Q: What does r2SCAN give for Cu2Pd5Pr [I4/mmm, #139]?
A: The electrical resistivity due to phonon scattering at room temperature in the direction of highest conductivity, calculated with r²SCAN is 9.54 μΩ cm, the resistivity ratio of the least conductive to the most conductive direction at the r2SCAN level is 1.4, the ρph(77 K) from Ziman's formula with r2SCAN is 2.27 μΩ cm, the temperature coefficient of the phonon-limited resistivity at room temperature in r2SCAN is 0.349 % per K, the τ_Drude (300 K, r2SCAN) is 29.7 fs and the plasma energy ħω_p (r2SCAN) is 3.74 eV.

Q: What does r2SCAN give for β-brass (CuZn) [Pm-3m]?
A: The electrical resistivity due to phonon scattering at room temperature in the direction of highest conductivity, calculated with r²SCAN is 3.93 μΩ cm, the resistivity ratio of the least conductive to the most conductive direction at the r2SCAN level is 1, the ρph(77 K) from Ziman's formula with r2SCAN is 0.73 μΩ cm, the temperature coefficient of the phonon-limited resistivity at room temperature in r2SCAN is 0.352 % per K, the τ_Drude (300 K, r2SCAN) is 12.8 fs and the plasma energy ħω_p (r2SCAN) is 9.87 eV.

Task: estimate the r2SCAN result for LaPo [Fm-3m, #225].
Answer: electrical resistivity due to phonon scattering at room temperature in the direction of highest conductivity, calculated with r²SCAN 42.25 μΩ cm, resistivity ratio of the least conductive to the most conductive direction at the r2SCAN level 1, phonon-limited electrical resistivity at 77 K from the Ziman formula 9.81 μΩ cm, temperature coefficient of the phonon-limited resistivity at room temperature in r2SCAN 0.34 % per K, τ_Drude (300 K, r2SCAN) 5.4 fs and plasma energy ħω_p (r2SCAN) 4.63 eV

Task: estimate the r2SCAN result for RuScTe [F-43m, #216].
Answer: electrical resistivity due to phonon scattering at room temperature in the direction of highest conductivity, calculated with r²SCAN 40.92 μΩ cm, resistivity ratio of the least conductive to the most conductive direction at the r2SCAN level 1, ρph(77 K) from Ziman's formula with r2SCAN 6.69 μΩ cm, temperature coefficient of the phonon-limited resistivity at room temperature in r2SCAN 0.36 % per K, τ_Drude (300 K, r2SCAN) 7.3 fs and plasma energy ħω_p (r2SCAN) 4.04 eV

Task: estimate the r2SCAN result for PdRhLiGe [F-43m, #216].
Answer: electrical resistivity due to phonon scattering at room temperature in the direction of highest conductivity, calculated with r²SCAN 9.09 μΩ cm, resistivity ratio of the least conductive to the most conductive direction at the r2SCAN level 1, phonon-limited electrical resistivity at 77 K from the Ziman formula 1.42 μΩ cm, temperature coefficient of the phonon-limited resistivity at room temperature in r2SCAN 0.367 % per K, τ_Drude (300 K, r2SCAN) 17.6 fs and plasma energy ħω_p (r2SCAN) 5.52 eV

Q: What does r2SCAN give for Cu6NiH2 [R-3m, #166]?
A: The electrical resistivity due to phonon scattering at room temperature in the direction of highest conductivity, calculated with r²SCAN is 3.09 μΩ cm, the resistivity ratio of the least conductive to the most conductive direction at the r2SCAN level is 1.39, the ρph(77 K) from Ziman's formula with r2SCAN is 0.45 μΩ cm, the phonon-limited temperature coefficient of resistivity α (300 K) is 0.452 % per K, the τ_Drude (300 K, r2SCAN) is 23.1 fs and the plasma energy ħω_p (r2SCAN) is 7.87 eV.

Task: estimate the r2SCAN result for Pd2CaAs2 [I4/mmm, #139].
Answer: electrical resistivity due to phonon scattering at room temperature in the direction of highest conductivity, calculated with r²SCAN 16.42 μΩ cm, resistivity ratio of the least conductive to the most conductive direction at the r2SCAN level 2.35, ρph(77 K) from Ziman's formula with r2SCAN 5.52 μΩ cm, temperature coefficient of the phonon-limited resistivity at room temperature in r2SCAN 0.35 % per K, electron momentum relaxation time at room temperature (Drude model) 7.5 fs and plasma energy ħω_p (r2SCAN) 4.96 eV

Task: estimate the r2SCAN result for AuAgNa4 [P4/mcc, #124].
Answer: electrical resistivity due to phonon scattering at room temperature in the direction of highest conductivity, calculated with r²SCAN 2.40 μΩ cm, resistivity ratio of the least conductive to the most conductive direction at the r2SCAN level 4.87, ρph(77 K) from Ziman's formula with r2SCAN 1.06 μΩ cm, temperature coefficient of the phonon-limited resistivity at room temperature in r2SCAN 0.345 % per K, τ_Drude (300 K, r2SCAN) 29.1 fs and plasma energy ħω_p (r2SCAN) 5.75 eV